DD-r2SCAN run on wurtzite aluminum nitride, point defect Ir_Al, ground-state structure at each charge state q (remark: not checked against measurements) finished: lowest principal value of the elastic dipole (positive if it expands the crystal) (charge 0) = 0.7 eV, middle principal value of the elastic dipole (positive if it expands the crystal) (charge 0) = 11.8 eV, highest principal value of the elastic dipole (positive if it expands the crystal) (charge 0) = 11.8 eV
HSE06 run on α-Al2O3 [R-3c], Hf on Al's site, in its lowest form at each charge (remark: the supercell may bias an open shell's anisotropy; not checked against measurements) finished: lowest principal value of the elastic dipole (positive if it expands the crystal) (charge 0) = 11.7 eV, middle principal value of the elastic dipole (positive if it expands the crystal) (charge 0) = 21.6 eV, highest principal value of the elastic dipole (positive if it expands the crystal) (charge 0) = 21.6 eV
DD-r2SCAN run on bixbyite In2O3 [Ia-3], interstitial N, in its lowest form at each charge (remark: not checked against measurements) finished: lowest principal value of the elastic dipole (positive if it expands the crystal) (charge +3, Fermi level at the valence band top) = 16.8 eV, middle principal value of the elastic dipole (positive if it expands the crystal) (charge +3, Fermi level at the valence band top) = 19.1 eV, highest principal value of the elastic dipole (positive if it expands the crystal) (charge +3, Fermi level at the valence band top) = 21.2 eV
DD-r2SCAN run on 4H-silicon carbide [No. 186], point defect Cl_C, ground-state structure at each charge state q (remark: the spin is unsure; not checked against measurements) finished: lowest principal value of the elastic dipole (positive if it expands the crystal) (charge +1, Fermi level at the valence band top) = 12.1 eV, middle principal value of the elastic dipole (positive if it expands the crystal) (charge +1, Fermi level at the valence band top) = 17.5 eV, highest principal value of the elastic dipole (positive if it expands the crystal) (charge +1, Fermi level at the valence band top) = 22.3 eV
HSE06 run on hexagonal gallium nitride, point defect Si_N, ground-state structure at each charge state q (remark: not checked against measurements) finished: lowest principal value of the elastic dipole (positive if it expands the crystal) (charge 0) = 16.5 eV, middle principal value of the elastic dipole (positive if it expands the crystal) (charge 0) = 23.0 eV, highest principal value of the elastic dipole (positive if it expands the crystal) (charge 0) = 25.2 eV
r2SCAN run on hexagonal lanthana, point defect Zn_La, ground-state structure at each charge state q (remark: not checked against measurements) finished: lowest principal value of the elastic dipole (positive if it expands the crystal) (charge -1, Fermi level at the valence band top) = -5.0 eV, middle principal value of the elastic dipole (positive if it expands the crystal) (charge -1, Fermi level at the valence band top) = -5.0 eV, highest principal value of the elastic dipole (positive if it expands the crystal) (charge -1, Fermi level at the valence band top) = -0.5 eV
DD-r2SCAN run on magnesium oxide [No. 225], point defect Cu_Mg, ground-state structure at each charge state q (remark: the supercell may bias an open shell's anisotropy; not checked against measurements) finished: lowest principal value of the elastic dipole (positive if it expands the crystal) (charge 0) = -2.6 eV, middle principal value of the elastic dipole (positive if it expands the crystal) (charge 0) = 1.9 eV, highest principal value of the elastic dipole (positive if it expands the crystal) (charge 0) = 1.9 eV
DD-r2SCAN run on monoclinic gallium(III) oxide, point defect Nb_Ga, ground-state structure at each charge state q (remark: the supercell may bias an open shell's anisotropy; not checked against measurements) finished: lowest principal value of the elastic dipole (positive if it expands the crystal) (charge +1, Fermi level at the valence band top) = 6.1 eV, middle principal value of the elastic dipole (positive if it expands the crystal) (charge +1, Fermi level at the valence band top) = 8.1 eV, highest principal value of the elastic dipole (positive if it expands the crystal) (charge +1, Fermi level at the valence band top) = 10.5 eV
DD-r2SCAN run on hafnia [No. 29], (Al_Hf–V_O) defect complex, ground-state structure at each charge state q (remark: not checked against measurements) finished: lowest principal value of the elastic dipole (positive if it expands the crystal) (charge +1, Fermi level at the valence band top) = -8.8 eV, middle principal value of the elastic dipole (positive if it expands the crystal) (charge +1, Fermi level at the valence band top) = -0.7 eV, highest principal value of the elastic dipole (positive if it expands the crystal) (charge +1, Fermi level at the valence band top) = 5.7 eV
HSE06 run on carbon [No. 227], point defect O_C, ground-state structure at each charge state q finished: lowest principal value of the elastic dipole (positive if it expands the crystal) (charge +1, Fermi level at the valence band top) = 0.1 eV, middle principal value of the elastic dipole (positive if it expands the crystal) (charge +1, Fermi level at the valence band top) = 0.1 eV, highest principal value of the elastic dipole (positive if it expands the crystal) (charge +1, Fermi level at the valence band top) = 22.9 eV
r2SCAN run on diamond cubic Si [Fd-3m], interstitial Ca, in its lowest form at each charge (remark: the spin is unsure) finished: lowest principal value of the elastic dipole (positive if it expands the crystal) (charge 0) = 11.1 eV, middle principal value of the elastic dipole (positive if it expands the crystal) (charge 0) = 11.1 eV, highest principal value of the elastic dipole (positive if it expands the crystal) (charge 0) = 12.3 eV
DD-r2SCAN run on InGaZnO4 [P2/m], W on In's site next to interstitial O, with its cations ordered, in its lowest form at each charge (remark: not checked against measurements) finished: lowest principal value of the elastic dipole (positive if it expands the crystal) (charge +3, Fermi level at the valence band top) = -0.5 eV, middle principal value of the elastic dipole (positive if it expands the crystal) (charge +3, Fermi level at the valence band top) = 11.8 eV, highest principal value of the elastic dipole (positive if it expands the crystal) (charge +3, Fermi level at the valence band top) = 28.9 eV